Crystal, System, Functional, Remark, q for E_VBM ≤ EF ≤ E_CBM in a-InGaZnO4 [e]
"Hf substituting for Ga, with H added, near the a-Al2O3/a-InGaZnO4 interface", 3.8 Å into the amorphous InGaZnO4 from interface 1, r2SCAN meta-GGA, one site in one model; shallow levels aren't counted; includes a wider rearrangement of the stack, 2